amorphous SiO₂ with 4.1 OH per 100 Å² of surface, reaction O-[C4H12NSi]* + Hf(OtBu)4 → O-Hf(OtBu)3* + [C4H12NSi]OtBu (Hf(OtBu)4 = tetrakis(tert-butoxo)hafnium) at a full inhibitor layer of bis(dimethylamino)dimethylsilane (bound by SiMe2(NMe2)2 + H* → SiC4H12N* + C2H7N; 2.1 per nm²), simulation cell cross-section 1.45 nm²
functional: r²SCAN+rVV10
remark: one patch of a glass that a learned potential made; the slab has a lower form
QTAIM charge of the reacting Si atom at the transition state: 3.08 e
QTAIM charge of the reacting Hf atom at the transition state: 2.65 e